Calculated properties

Ag2Mg5Sc4 (P2/m); DFT (r2SCAN); states at the Fermi level per eV per atom of its element (Sc 3d) 1.44; states at the Fermi level per eV per atom of its element (Ag 4d) 0.060
HCl phase III; r2SCAN+rVV10 shifted to the HSE06 gap; onset of direct absorption at 1 per μm 7.39 eV; calculated onset above band gap 0.12 eV; onset of direct absorption at 10 per μm 8.30 eV; direct absorption at 589 nm 0.00 per μm; efficiency of an ideal solar cell 0.5 μm thick by direct absorption 0.0 %
Zr6CuAl (I4/mmm); DFT (r2SCAN); reflectance (450 nm) 51 %; reflectance (550 nm) 53 %; reflectance (633 nm) 60 %; reflectance (650 nm) 61 %
IrScBiO6 (P-31c); DFT (r2SCAN); electrons per atom (filled shells, Ir 5d) 6.1; band centre from the valence band top (filled shells, Ir 5d) -5.31 eV; electrons per atom (filled shells, O 2p) 4.9; band centre from the valence band top (filled shells, O 2p) -3.51 eV
CoCaAs (P4/nmm); DFT (r2SCAN); mean Bader basin volume (Ca) 14.3 Å³; mean Bader basin volume (Co) 13.5 Å³; mean Bader basin volume (As) 29.1 Å³
Zn9Ag2Ca3 (Immm); DFT (r2SCAN); shear modulus 32.3 GPa; Young's modulus 83.1 GPa; Poisson ratio 0.29; density 5.92 g/cm³; hydrostatic bulk modulus 64.7 GPa; universal anisotropy index 0.24
Tc2NaCsO8 (R-3m); DFT (r2SCAN); energy of formation -1.8 eV/atom
Mg2RhAu4 (I4/mmm); DFT (r2SCAN) (remark: metallic, and in good metals electrons carry most of the heat); electronic thermal conductivity by Wiedemann Franz at 300 K 57 W/(m K); bulk over shear modulus 2.39; longitudinal sound speed 3.91 km/s; transverse sound speed 2.02 km/s; mean sound speed 2.27 km/s; Debye temperature 257 K; minimum lattice thermal conductivity 0.64 W/(m K)
Ga2ZnSr3 (Cmmm); DFT (r2SCAN); electrons per atom (filled shells, Zn 3d) 10; band centre from the Fermi level (filled shells, Zn 3d) -7.22 eV; electrons per atom (filled shells, Ga 4s) 1.7; band centre from the Fermi level (filled shells, Ga 4s) -5.68 eV; electrons per atom (filled shells, Ga 4p) 2.8; band centre from the Fermi level (filled shells, Ga 4p) -1.09 eV
Ti6VSb2 (P-62m), 121Sb Mössbauer spectrum; DFT (r2SCAN); isomer shift against InSb (Sb) 2.02 mm/s; quadrupole coupling (Sb) -2.55 mm/s; field gradient Vzz (Sb) 5.83 ×10²¹ V/m²; field gradient's asymmetry (Sb) 0.00
VHfSrO5 (C2/c); r2SCAN+U shifted to the HSE06 gap; refractive index at long wavelengths 1.94; electronic permittivity 3.77; refractive index at 589 nm 1.99; birefringence at long wavelengths 0.082; birefringence at 589 nm 0.086; onset of direct absorption at 1 per μm 2.75 eV
Zn6Mg6Ba (Immm); DFT (r2SCAN); colour CIELAB (L*) 92; colour CIELAB (a*) -1; colour CIELAB (b*) 0.00; colour CIELAB (C*) 1